Relaxed structures from a DFT study of NiCp(NO) adsorbed on Ni-terminated δ-Ni2Si(100) (axes b < a < c) precovered with 4.8 I per nm²

They can include metastable forms and reference structures, such as a clean host or a free molecule. Learned potentials proposed many of the starting structures, and made any amorphous part.

A slab (C5H5I5NNi49OSi24), relaxed in rev-vdW-DF2 with the first 32 atoms held:
90
Lattice="10.2355 0 0 -0.551 10.2207 0 0 0 25" pbc="T T F"
Ni 0.311 1.679 6
Ni 7.85 4.234 6
Ni 5.154 6.789 6
Ni 2.457 9.344 6
Ni 4.737 0.949 6.646
Ni 2.041 3.504 6.646
Ni 9.58 6.059 6.646
Ni 6.883 8.614 6.646
Si 9.008 0.055 6.872
Si 6.311 2.61 6.872
Si 3.615 5.165 6.872
Si 0.918 7.72 6.872
Si 2.542 1.332 7.232
Si -0.155 3.887 7.232
Si 7.384 6.443 7.232
Si 4.687 8.998 7.232
Ni 8.507 2.226 7.459
Ni 5.81 4.782 7.459
Ni 3.114 7.337 7.459
Ni 0.417 9.892 7.459
Ni 6.777 0.401 8.104
Ni 4.081 2.956 8.104
Ni 1.384 5.511 8.104
Ni 8.923 8.067 8.104
Ni 0.762 2.154 8.508
Ni 8.3 4.709 8.508
Ni 5.604 7.264 8.508
Ni 2.907 9.819 8.508
Ni 9.268 0.329 9.154
Ni 6.571 2.884 9.154
Ni 3.874 5.439 9.154
Ni 1.178 7.994 9.154
Si 4.993 1.224 9.305
Si 2.302 3.772 9.323
Si 9.842 6.332 9.326
Si 7.14 8.889 9.306
Si 6.068 5.056 9.725
Si 8.738 2.475 9.788
Si 3.34 7.571 9.786
Si 0.658 10.138 9.774
Ni 2.795 1.597 9.914
Ni 0.082 4.129 9.883
Ni 7.638 6.71 9.903
Ni 4.924 9.259 9.881
Ni 7.22 0.867 10.607
Ni 4.553 3.483 10.609
Ni 1.772 5.915 10.573
Ni 9.355 8.509 10.59
Ni 0.328 1.69 11.032
Ni 2.497 9.398 11.019
Ni 7.797 4.227 11.071
Ni 5.179 6.761 11.06
Ni 4.759 0.923 11.544
Ni 6.799 8.615 11.53
Ni 2.035 3.453 11.565
Ni 9.547 5.968 11.559
Si 6.282 2.587 12.05
Si 3.575 5.107 12.076
Si 0.807 7.604 12.099
Si 8.389 10.188 12.067
Si 2.542 1.26 12.246
Si -0.148 3.829 12.179
Si 7.355 6.439 12.194
Ni 3.045 7.298 12.201
Si 4.625 8.959 12.209
Ni 0.377 9.823 12.318
Ni 8.508 2.195 12.426
Ni 5.812 4.798 12.59
Ni 4.085 2.843 12.944
Ni 8.825 8.01 12.946
Ni 6.766 0.405 13.091
Ni 1.405 5.45 13.086
Ni 3.587 4.666 14.45
I 1.587 0.36 14.665
N 4.06 2.867 14.695
H 9.658 5.289 14.8
H 1.08 7.422 14.837
I 4.809 9.302 14.815
I 8.065 1.847 14.89
C 0.492 5.254 14.998
C 1.383 6.382 14.957
I 6.002 5.409 15.061
I 8.478 8.012 15.376
O 4.233 2.248 15.689
C 1.137 4.219 15.742
C 2.584 6.016 15.692
H 0.715 3.235 15.94
H 3.307 6.743 16.058
C 2.391 4.691 16.205
H 3.019 4.191 16.94

A slab (C5H5I5NNi49OSi24), relaxed in rev-vdW-DF2 with the first 32 atoms held:
90
Lattice="10.2355 0 0 -0.551 10.2207 0 0 0 25" pbc="T T F"
Ni 0.311 1.679 6
Ni 7.85 4.234 6
Ni 5.154 6.789 6
Ni 2.457 9.344 6
Ni 4.737 0.949 6.646
Ni 2.041 3.504 6.646
Ni 9.58 6.059 6.646
Ni 6.883 8.614 6.646
Si 9.008 0.055 6.872
Si 6.311 2.61 6.872
Si 3.615 5.165 6.872
Si 0.918 7.72 6.872
Si 2.542 1.332 7.232
Si -0.155 3.887 7.232
Si 7.384 6.443 7.232
Si 4.687 8.998 7.232
Ni 8.507 2.226 7.459
Ni 5.81 4.782 7.459
Ni 3.114 7.337 7.459
Ni 0.417 9.892 7.459
Ni 6.777 0.401 8.104
Ni 4.081 2.956 8.104
Ni 1.384 5.511 8.104
Ni 8.923 8.067 8.104
Ni 0.762 2.154 8.508
Ni 8.3 4.709 8.508
Ni 5.604 7.264 8.508
Ni 2.907 9.819 8.508
Ni 9.268 0.329 9.154
Ni 6.571 2.884 9.154
Ni 3.874 5.439 9.154
Ni 1.178 7.994 9.154
Si 4.998 1.234 9.35
Si 2.299 3.775 9.313
Si 9.833 6.325 9.3
Si 7.15 8.881 9.313
Si 3.361 7.597 9.733
Si 8.733 2.456 9.801
Si 6.04 5.034 9.788
Si 0.66 10.154 9.752
Ni 2.785 1.594 9.915
Ni 0.086 4.133 9.896
Ni 7.632 6.689 9.913
Ni 4.943 9.267 9.877
Ni 7.201 0.834 10.644
Ni 4.521 3.412 10.591
Ni 1.836 5.986 10.586
Ni 9.36 8.572 10.588
Ni 0.339 1.667 11.047
Ni 7.866 4.25 11.018
Ni 5.135 6.831 11.047
Ni 2.442 9.325 11.023
Ni 1.984 3.49 11.541
Ni 9.556 5.986 11.523
Ni 4.697 0.901 11.593
Ni 6.91 8.551 11.552
Si 0.854 7.666 11.937
Si 3.558 5.126 12.023
Si 6.218 2.519 12.137
Si 4.753 8.964 12.133
Si 2.521 1.3 12.221
Si -0.199 3.842 12.222
Si 8.405 10.179 12.153
Ni 8.442 2.163 12.344
Ni 5.765 4.733 12.34
Si 7.356 6.405 12.254
Ni 3.08 7.307 12.462
Ni 0.413 9.848 12.458
Ni 8.936 7.956 12.944
Ni 3.984 2.908 12.977
Ni 1.309 5.483 13.018
Ni 6.748 0.292 13.073
Ni 3.059 9.626 13.605
N 3.093 7.794 14.182
I 9.204 2.994 14.626
I 6.234 5.582 14.706
I 2.626 4.042 14.785
I -0.234 6.672 14.832
I 1.363 0.118 14.929
H 5.914 8.529 14.933
C 5.593 9.571 14.949
C 6.992 0.465 15.125
H 8.074 0.408 15.239
O 3.245 7.297 15.249
C 4.213 9.993 15.279
C 6.164 1.591 15.526
C 4.856 1.175 15.626
H 6.528 2.597 15.726
H 3.619 9.346 15.929
H 4.016 1.774 15.966

A slab (C5H5I5NNi49OSi24), relaxed in rev-vdW-DF2 with the first 32 atoms held:
90
Lattice="10.2355 0 0 -0.551 10.2207 0 0 0 25" pbc="T T F"
Ni 0.311 1.679 6
Ni 7.85 4.234 6
Ni 5.154 6.789 6
Ni 2.457 9.344 6
Ni 4.737 0.949 6.646
Ni 2.041 3.504 6.646
Ni 9.58 6.059 6.646
Ni 6.883 8.614 6.646
Si 9.008 0.055 6.872
Si 6.311 2.61 6.872
Si 3.615 5.165 6.872
Si 0.918 7.72 6.872
Si 2.542 1.332 7.232
Si -0.155 3.887 7.232
Si 7.384 6.443 7.232
Si 4.687 8.998 7.232
Ni 8.507 2.226 7.459
Ni 5.81 4.782 7.459
Ni 3.114 7.337 7.459
Ni 0.417 9.892 7.459
Ni 6.777 0.401 8.104
Ni 4.081 2.956 8.104
Ni 1.384 5.511 8.104
Ni 8.923 8.067 8.104
Ni 0.762 2.154 8.508
Ni 8.3 4.709 8.508
Ni 5.604 7.264 8.508
Ni 2.907 9.819 8.508
Ni 9.268 0.329 9.154
Ni 6.571 2.884 9.154
Ni 3.874 5.439 9.154
Ni 1.178 7.994 9.154
Si 4.993 1.216 9.311
Si 2.295 3.769 9.301
Si 9.819 6.316 9.302
Si 7.133 8.877 9.307
Si 3.362 7.602 9.737
Si 0.672 10.169 9.738
Si 8.749 2.471 9.785
Si 6.052 5.037 9.78
Ni 2.788 1.596 9.929
Ni 0.09 4.14 9.906
Ni 7.618 6.694 9.942
Ni 4.94 9.253 9.908
Ni 9.331 8.56 10.534
Ni 7.198 0.86 10.591
Ni 4.527 3.39 10.568
Ni 1.821 5.964 10.561
Ni 7.913 4.262 11.022
Ni 5.152 6.85 11.048
Ni 0.335 1.66 11.099
Ni 2.456 9.358 11.059
Ni 4.725 0.878 11.543
Ni 1.983 3.519 11.542
Ni 9.581 6.028 11.561
Ni 6.89 8.618 11.57
Si 0.851 7.749 11.762
Si 3.614 5.089 11.932
Si 9.009 0.019 11.986
Si 6.219 2.544 12.057
Si 2.542 1.345 12.236
Si -0.2 3.855 12.26
Ni 5.828 4.772 12.282
Si 7.438 6.505 12.31
Si 4.689 8.938 12.251
Ni 8.451 2.195 12.367
Ni 3.08 7.299 12.411
Ni 0.444 9.934 12.623
Ni 4.045 2.928 12.93
Ni 1.461 5.546 13.019
Ni 9.021 8.126 12.979
Ni 6.759 0.379 13.055
Ni 1.212 7.855 13.984
N 2.62 6.707 14.16
I 6.526 5.553 14.627
H 0.344 0.833 14.653
C -0.029 9.974 14.707
I 7.855 1.931 14.83
I 0.421 4.236 14.914
C 9.108 8.992 14.85
I 5.074 9.221 14.898
H 8.052 9.266 14.893
O 3.288 6.39 15.114
I 3.872 2.631 15.355
C 1.115 9.424 15.402
C 9.647 7.87 15.545
H 2.04 9.97 15.582
H 9.092 6.972 15.809
C 0.758 8.153 15.941
H 1.374 7.528 16.585

A slab (C5H5I5NNi49OSi24), relaxed in rev-vdW-DF2 with the first 32 atoms held:
90
Lattice="10.2355 0 0 -0.551 10.2207 0 0 0 25" pbc="T T F"
Ni 0.311 1.679 6
Ni 7.85 4.234 6
Ni 5.154 6.789 6
Ni 2.457 9.344 6
Ni 4.737 0.949 6.646
Ni 2.041 3.504 6.646
Ni 9.58 6.059 6.646
Ni 6.883 8.614 6.646
Si 9.008 0.055 6.872
Si 6.311 2.61 6.872
Si 3.615 5.165 6.872
Si 0.918 7.72 6.872
Si 2.542 1.332 7.232
Si -0.155 3.887 7.232
Si 7.384 6.443 7.232
Si 4.687 8.998 7.232
Ni 8.507 2.226 7.459
Ni 5.81 4.782 7.459
Ni 3.114 7.337 7.459
Ni 0.417 9.892 7.459
Ni 6.777 0.401 8.104
Ni 4.081 2.956 8.104
Ni 1.384 5.511 8.104
Ni 8.923 8.067 8.104
Ni 0.762 2.154 8.508
Ni 8.3 4.709 8.508
Ni 5.604 7.264 8.508
Ni 2.907 9.819 8.508
Ni 9.268 0.329 9.154
Ni 6.571 2.884 9.154
Ni 3.874 5.439 9.154
Ni 1.178 7.994 9.154
Si 4.997 1.214 9.303
Si 2.291 3.777 9.317
Si 9.841 6.328 9.332
Si 7.141 8.892 9.399
Si 8.75 2.476 9.785
Si 6.039 5.039 9.764
Si 3.353 7.59 9.775
Si 0.634 10.127 9.777
Ni 2.787 1.589 9.883
Ni 0.089 4.139 9.935
Ni 7.623 6.695 9.893
Ni 4.936 9.256 9.935
Ni 7.25 0.828 10.571
Ni 4.508 3.448 10.6
Ni 1.821 5.965 10.582
Ni 9.288 8.479 10.589
Ni 0.359 1.726 11.038
Ni 7.837 4.276 11.017
Ni 5.195 6.814 11.014
Ni 2.514 9.397 11.011
Ni 4.69 0.993 11.539
Ni 2.058 3.45 11.559
Ni 9.555 5.992 11.567
Ni 6.83 8.584 11.683
Si 6.27 2.626 11.975
Si 3.547 5.114 12.088
Si 0.864 7.622 12.059
Si 2.506 1.287 12.22
Si 7.383 6.416 12.187
Ni 0.384 9.835 12.161
Si 8.391 10.192 12.204
Ni 8.491 2.21 12.281
Si -0.113 3.872 12.307
Ni 3.096 7.32 12.299
Si 4.628 9.061 12.271
Ni 5.782 4.808 12.437
Ni 6.66 0.528 12.934
Ni 1.4 5.473 12.965
Ni 4.096 2.956 13.093
Ni 8.953 7.97 13.065
Ni 7.457 9.412 14.342
I 3.774 8.104 14.643
N 6.694 0.367 14.709
I 9.091 2.911 14.668
I 2.771 1.535 14.824
H 8.937 6.053 14.834
I 5.464 4.335 14.879
H 0.573 8.011 14.89
C 8.739 7.116 14.973
C 9.734 8.153 15.009
I 1.602 5.284 15.429
O 6.17 0.818 15.677
C 7.569 7.626 15.667
C 9.158 9.284 15.698
H 6.66 7.057 15.848
H -0.55 10.21 15.922
C 7.879 8.899 16.219
H 7.27 9.467 16.921

A slab (C5H5I5NNi49OSi24), relaxed in rev-vdW-DF2 with the first 32 atoms held:
90
Lattice="10.2355 0 0 -0.551 10.2207 0 0 0 25" pbc="T T F"
Ni 0.311 1.679 6
Ni 7.85 4.234 6
Ni 5.154 6.789 6
Ni 2.457 9.344 6
Ni 4.737 0.949 6.646
Ni 2.041 3.504 6.646
Ni 9.58 6.059 6.646
Ni 6.883 8.614 6.646
Si 9.008 0.055 6.872
Si 6.311 2.61 6.872
Si 3.615 5.165 6.872
Si 0.918 7.72 6.872
Si 2.542 1.332 7.232
Si -0.155 3.887 7.232
Si 7.384 6.443 7.232
Si 4.687 8.998 7.232
Ni 8.507 2.226 7.459
Ni 5.81 4.782 7.459
Ni 3.114 7.337 7.459
Ni 0.417 9.892 7.459
Ni 6.777 0.401 8.104
Ni 4.081 2.956 8.104
Ni 1.384 5.511 8.104
Ni 8.923 8.067 8.104
Ni 0.762 2.154 8.508
Ni 8.3 4.709 8.508
Ni 5.604 7.264 8.508
Ni 2.907 9.819 8.508
Ni 9.268 0.329 9.154
Ni 6.571 2.884 9.154
Ni 3.874 5.439 9.154
Ni 1.178 7.994 9.154
Si 4.993 1.224 9.306
Si 2.302 3.772 9.322
Si 9.842 6.331 9.326
Si 7.141 8.889 9.306
Si 6.069 5.056 9.725
Si 8.739 2.475 9.788
Si 3.34 7.571 9.785
Si 0.658 10.138 9.774
Ni 2.795 1.598 9.914
Ni 0.082 4.129 9.884
Ni 7.638 6.71 9.903
Ni 4.924 9.259 9.882
Ni 7.221 0.867 10.607
Ni 4.553 3.482 10.609
Ni 1.773 5.915 10.573
Ni 9.356 8.509 10.59
Ni 0.328 1.691 11.031
Ni 2.498 9.399 11.019
Ni 7.798 4.228 11.07
Ni 5.18 6.762 11.06
Ni 4.76 0.924 11.545
Ni 6.8 8.616 11.531
Ni 2.036 3.453 11.565
Ni 9.548 5.969 11.561
Si 6.284 2.588 12.05
Si 3.576 5.108 12.073
Si 0.808 7.605 12.097
Si 8.391 10.189 12.067
Si 2.543 1.261 12.246
Si -0.146 3.83 12.18
Si 7.356 6.44 12.194
Ni 3.046 7.299 12.2
Si 4.626 8.96 12.211
Ni 0.379 9.823 12.317
Ni 8.51 2.196 12.426
Ni 5.814 4.798 12.589
Ni 4.085 2.844 12.944
Ni 8.827 8.01 12.946
Ni 6.768 0.407 13.091
Ni 1.408 5.45 13.087
Ni 3.595 4.673 14.446
I 1.59 0.362 14.663
N 4.061 2.871 14.695
H 9.67 5.284 14.811
H 1.079 7.426 14.831
I 4.812 9.307 14.817
I 8.07 1.849 14.891
C 0.505 5.256 15.005
C 1.39 6.389 14.953
I 6.011 5.408 15.059
I 8.484 8.013 15.376
O 4.228 2.253 15.69
C 2.597 6.034 15.684
C 1.159 4.23 15.754
H 0.744 3.245 15.962
H 3.32 6.767 16.039
C 2.413 4.712 16.208
H 3.047 4.221 16.944

A slab (C5H5I5NNi49OSi24), relaxed in rev-vdW-DF2 with the first 32 atoms held:
90
Lattice="10.2355 0 0 -0.551 10.2207 0 0 0 25" pbc="T T F"
Ni 0.311 1.679 6
Ni 7.85 4.234 6
Ni 5.154 6.789 6
Ni 2.457 9.344 6
Ni 4.737 0.949 6.646
Ni 2.041 3.504 6.646
Ni 9.58 6.059 6.646
Ni 6.883 8.614 6.646
Si 9.008 0.055 6.872
Si 6.311 2.61 6.872
Si 3.615 5.165 6.872
Si 0.918 7.72 6.872
Si 2.542 1.332 7.232
Si -0.155 3.887 7.232
Si 7.384 6.443 7.232
Si 4.687 8.998 7.232
Ni 8.507 2.226 7.459
Ni 5.81 4.782 7.459
Ni 3.114 7.337 7.459
Ni 0.417 9.892 7.459
Ni 6.777 0.401 8.104
Ni 4.081 2.956 8.104
Ni 1.384 5.511 8.104
Ni 8.923 8.067 8.104
Ni 0.762 2.154 8.508
Ni 8.3 4.709 8.508
Ni 5.604 7.264 8.508
Ni 2.907 9.819 8.508
Ni 9.268 0.329 9.154
Ni 6.571 2.884 9.154
Ni 3.874 5.439 9.154
Ni 1.178 7.994 9.154
Si 4.998 1.222 9.333
Si 2.285 3.779 9.296
Si 7.145 8.874 9.305
Si 9.829 6.323 9.359
Si 8.735 2.468 9.769
Si 6.041 5.023 9.769
Si 3.346 7.59 9.776
Si 0.654 10.137 9.782
Ni 2.793 1.593 9.886
Ni 0.072 4.129 9.942
Ni 7.615 6.686 9.944
Ni 4.936 9.262 9.894
Ni 1.765 5.971 10.539
Ni 7.216 0.849 10.618
Ni 4.506 3.414 10.616
Ni 9.369 8.477 10.55
Ni 0.335 1.728 11.034
Ni 7.886 4.271 10.998
Ni 5.208 6.819 11.029
Ni 2.53 9.428 11.044
Ni 2.013 3.479 11.516
Ni 6.862 8.589 11.529
Ni 4.752 0.967 11.591
Ni 9.547 6.024 11.626
Si 8.987 0.007 12.001
Si 6.296 2.592 11.98
Si 3.57 5.14 11.986
Si 2.489 1.32 12.165
Ni 3.074 7.331 12.196
Si 0.835 7.624 12.201
Si 4.67 8.944 12.178
Ni 0.417 9.851 12.231
Ni 8.474 2.188 12.324
Si -0.19 3.907 12.31
Ni 5.773 4.744 12.318
Si 7.406 6.406 12.308
Ni 1.427 5.455 12.936
Ni 8.871 8.097 12.95
Ni 6.735 0.242 13.079
Ni 3.912 2.916 13.083
H 2.109 9.286 14.473
I 5.081 1.318 14.744
I 9.143 2.775 14.691
I 6.297 5.469 14.683
I 2.51 4.266 14.884
I 7.578 9.121 14.853
C 1.438 9.226 15.327
H 1.083 7.014 15.521
C 0.913 8.021 15.895
H 1.795 1.15 15.974
C 1.556 0.102 16.137
C 0.159 8.374 17.053
C 0.215 9.796 17.201
Ni 2.173 8.984 17.267
H -0.353 7.682 17.717
H 0.301 0.152 17.996
N 3.555 8.814 18.083
O 4.592 8.677 18.607

A slab (C5H5I5NNi49OSi24), relaxed in rev-vdW-DF2 with the first 32 atoms held:
90
Lattice="10.2355 0 0 -0.551 10.2207 0 0 0 27.5" pbc="T T F"
Ni 0.311 1.679 6
Ni 7.85 4.234 6
Ni 5.154 6.789 6
Ni 2.457 9.344 6
Ni 4.737 0.949 6.646
Ni 2.041 3.504 6.646
Ni 9.58 6.059 6.646
Ni 6.883 8.614 6.646
Si 9.008 0.055 6.872
Si 6.311 2.61 6.872
Si 3.615 5.165 6.872
Si 0.918 7.72 6.872
Si 2.542 1.332 7.232
Si -0.155 3.887 7.232
Si 7.384 6.443 7.232
Si 4.687 8.998 7.232
Ni 8.507 2.226 7.459
Ni 5.81 4.782 7.459
Ni 3.114 7.337 7.459
Ni 0.417 9.892 7.459
Ni 6.777 0.401 8.104
Ni 4.081 2.956 8.104
Ni 1.384 5.511 8.104
Ni 8.923 8.067 8.104
Ni 0.762 2.154 8.508
Ni 8.3 4.709 8.508
Ni 5.604 7.264 8.508
Ni 2.907 9.819 8.508
Ni 9.268 0.329 9.154
Ni 6.571 2.884 9.154
Ni 3.874 5.439 9.154
Ni 1.178 7.994 9.154
Si 4.988 1.222 9.31
Si 9.84 6.328 9.327
Si 7.139 8.888 9.297
Si 2.296 3.77 9.35
Si 8.747 2.471 9.77
Si 6.048 5.036 9.771
Si 3.35 7.588 9.782
Si 0.648 10.139 9.78
Ni 2.775 1.571 9.936
Ni 0.091 4.144 9.925
Ni 7.629 6.709 9.904
Ni 4.929 9.258 9.891
Ni 4.481 3.389 10.534
Ni 7.209 0.876 10.616
Ni 1.845 5.969 10.584
Ni 9.368 8.522 10.589
Ni 0.356 1.724 11.009
Ni 7.917 4.265 11.01
Ni 5.153 6.832 11.065
Ni 2.461 9.344 11.052
Ni 4.706 0.897 11.533
Ni 6.839 8.62 11.512
Ni 2.021 3.48 11.614
Ni 9.565 6.037 11.575
Si 8.956 0.018 12.015
Si 6.277 2.558 12.003
Si 3.565 5.089 12.124
Si 0.84 7.653 12.1
Ni 5.794 4.751 12.188
Si 7.371 6.393 12.199
Si 4.627 8.956 12.185
Si 2.5 1.345 12.296
Ni 8.489 2.205 12.332
Si -0.131 3.905 12.283
Ni 0.369 9.857 12.345
Ni 3.09 7.317 12.435
Ni 4.12 2.894 12.928
Ni 1.374 5.53 13.019
Ni 8.798 8.02 12.968
Ni 6.674 0.298 13.075
I 1.54 0.212 14.725
I 9.07 3.145 14.664
I 5.236 1.663 14.835
I 7.239 8.838 14.783
I 2.661 6.634 14.907
H 9.924 5.591 16.666
H -0.274 8.291 16.724
C 9.822 6.209 17.555
C -0.397 7.638 17.585
O 5.239 6.943 17.886
N 6.394 6.933 18.074
Ni 7.99 6.928 18.306
C 9.626 5.743 18.89
C 9.65 8.054 18.938
H 9.552 4.704 19.199
H 9.597 9.081 19.288
C 9.519 6.882 19.746
H 9.35 6.862 20.819

A slab (I5Ni48Si24), relaxed in rev-vdW-DF2 with the first 32 atoms held:
77
Lattice="10.2355 0 0 -0.551 10.2207 0 0 0 25" pbc="T T F"
Ni 0.311 1.679 6
Ni 7.85 4.234 6
Ni 5.154 6.789 6
Ni 2.457 9.344 6
Ni 4.737 0.949 6.646
Ni 2.041 3.504 6.646
Ni 9.58 6.059 6.646
Ni 6.883 8.614 6.646
Si 9.008 0.055 6.872
Si 6.311 2.61 6.872
Si 3.615 5.165 6.872
Si 0.918 7.72 6.872
Si 2.542 1.332 7.232
Si -0.155 3.887 7.232
Si 7.384 6.443 7.232
Si 4.687 8.998 7.232
Ni 8.507 2.226 7.459
Ni 5.81 4.782 7.459
Ni 3.114 7.337 7.459
Ni 0.417 9.892 7.459
Ni 6.777 0.401 8.104
Ni 4.081 2.956 8.104
Ni 1.384 5.511 8.104
Ni 8.923 8.067 8.104
Ni 0.762 2.154 8.508
Ni 8.3 4.709 8.508
Ni 5.604 7.264 8.508
Ni 2.907 9.819 8.508
Ni 9.268 0.329 9.154
Ni 6.571 2.884 9.154
Ni 3.874 5.439 9.154
Ni 1.178 7.994 9.154
Si 4.998 1.217 9.33
Si 2.3 3.78 9.321
Si 9.832 6.326 9.262
Si 7.137 8.888 9.331
Si 8.753 2.477 9.776
Si 6.041 5.024 9.788
Si 3.351 7.595 9.771
Si 0.654 10.143 9.767
Ni 2.791 1.602 9.9
Ni 0.094 4.143 9.891
Ni 7.612 6.691 9.887
Ni 4.935 9.253 9.925
Ni 9.308 8.503 10.536
Ni 7.243 0.855 10.576
Ni 4.51 3.429 10.623
Ni 1.842 5.97 10.585
Ni 0.332 1.721 11.047
Ni 5.164 6.795 11.024
Ni 2.53 9.41 11.024
Ni 7.833 4.199 11.084
Ni 9.524 6.002 11.446
Ni 4.721 0.968 11.585
Ni 2.031 3.489 11.567
Ni 6.848 8.573 11.587
Si 0.874 7.676 11.95
Si 6.277 2.557 12.065
Si 3.526 5.124 12.103
Si 8.399 10.164 12.12
Si 2.519 1.311 12.225
Si -0.175 3.841 12.196
Si 7.322 6.41 12.189
Ni 0.387 9.855 12.181
Ni 3.082 7.325 12.334
Si 4.693 9.035 12.279
Ni 8.518 2.187 12.446
Ni 5.768 4.76 12.432
Ni 8.945 7.912 12.925
Ni 6.778 0.41 12.99
Ni 1.222 5.515 12.953
Ni 4.045 2.973 13.121
I 3.819 8.144 14.666
I -0.289 6.471 14.797
I 8.092 1.447 14.897
I 2.61 1.668 14.853
I 5.388 4.42 14.895
